PBE+D3(BJ) gives a 2D slab of ZrHf2S6 in C2/m (1-layer slab) (remark: doubtful) a CBM effective mass of 0.45 m0.
DFT-PBEsol gives hexagonal lutetium(III) oxide a CBM effective mass of 0.39 m0.
DFT-r2SCAN gives ordered InAl0.5Ga0.5O3 in Cm a CBM effective mass of 0.27 m0.
LDA (VWN) predicts that beta-gallium monoselenide has a CBM effective mass of 0.09 m0. When it is measured, the electron mass is 1.6 m_e (hexagonal, along c).
DFT-PBE predicts that ordered Mg0.5Cd0.5F2 in P4/mmm has a CBM effective mass of 0.45 m0.
mBJ predicts that ordered Zn0.75Cd0.25S0.5Se0.25Te0.25 in Cm has a CBM effective mass of 0.24 m0.
PBE+D3(BJ) predicts that ordered BiSbSe1.5Te1.25S0.25 in Pm (remark: doubtful) has a CBM effective mass of 0.25 m0.
DFT-r2SCAN gives InBiSb2Se2Te4 in Pm (remark: doubtful: the gap is so narrow that the bands may be inverted) a CBM effective mass of 0.29 m0.
DFT-r2SCAN predicts that titanium orthosilicate in C2 (remark: doubtful) has a CBM effective mass of 6.67 m0.
GLLB-SC predicts that α-tin(II) selenide has a CBM effective mass of 0.17 m0.
DFT-r2SCAN gives ordered Sc0.125In0.125Al0.75N in Cm a CBM effective mass of 0.35 m0.
DFT-PBEsol gives a sheet of InS in P63/mmc (3 layers) a CBM effective mass of 0.20 m0.
PBE+D3(BJ) predicts that Sb8Se5S7 in Pm has a CBM effective mass of 0.35 m0.
DFT-PBEsol predicts that Y2ScAlO6 in R3 (remark: doubtful) has a CBM effective mass of 1.64 m0.
GLLB-SC predicts that SnGeSSe in Pmc21 has a CBM effective mass of 0.33 m0.
DFT-PBE predicts that Li4Sr3PbN4 in I-42m has a CBM effective mass of 1.14 m0.
DFT-PBE predicts that K3BiS4 in Cmc21 has a CBM effective mass of 1.01 m0.
DFT-PBEsol predicts that a 2D slab of ordered Sn0.25Ge0.75O has a CBM effective mass of 0.71 m0.
PBE+D3(BJ) predicts that a sheet of Sb2SSeTe in P21/m (1 layer) has a CBM effective mass of 0.14 m0.
PBE+D3(BJ) predicts that HfSSe in C2/m (remark: doubtful) has a CBM effective mass of 0.43 m0.
DFT (LDA) predicts that GaCu2BSe4 in I-4 has a CBM effective mass of 0.11 m0.
DFT-PBE gives ordered NaTa0.5Nb0.5O3 in R3m a CBM effective mass of 0.55 m0.
DFT-PBE predicts that Na2LiN3O6 in Imm2 has a CBM effective mass of 4.44 m0.
DFT (LDA) predicts that ordered Mg0.5Cd0.5Cr2Se4 in F-43m has a CBM effective mass of 0.20 m0.